{"formula": "YScCS", "sg": "P-6m2", "xc": "HISS", "remark": "doubtful", "computed VBM–CBM gap [eV]": 0.93}
{"formula": "LiSc2NbO6", "sg": "R3", "case": "ε_biax = +4.5% in the (0001) plane, all other strains zero", "xc": "HSE06", "computed VBM–CBM gap [eV]": 5.33}
{"formula": "ZrSnS4", "sg": "I-4", "xc": "HSE06", "computed VBM–CBM gap [eV]": 2.41}
{"formula": "Sc2Cu3RhSi4", "sg": "C222", "xc": "LAK", "computed VBM–CBM gap [eV]": 0.00}
{"formula": "ordered Ba0.2Ca0.8O", "sg": "C2/m", "case": "at the lattice parameters of BaSr4O5", "xc": "PBE0-1/3", "computed VBM–CBM gap [eV]": 6.01}
{"formula": "CsLiMgS2", "sg": "C2/m", "xc": "GW (G₀W₀@PBEsol)", "computed VBM–CBM gap [eV]": 4.79}
{"formula": "Mo2Cu", "sg": "I4/mmm", "case": "at the lattice parameters of Mo2Al", "xc": "r²SCAN", "computed VBM–CBM gap [eV]": 0.00}
{"formula": "RbAgAlF6", "sg": "C2", "xc": "PBEsol+D3(BJ)", "computed VBM–CBM gap [eV]": 0.00}